DFT results

Formula & Case & Functional & Remark & Segregation energy for the energetically preferred site, interstitial solute in bulk Al$_3$Sc as reference (negative = stable segregation) [eV] \\
\hline
interstitial B at the Σ11 (113)[1-10] symmetric tilt grain boundary in L12 Al3Sc & one solute atom per 1.11 nm² & r2SCAN & not checked against measurements & -1.52 \\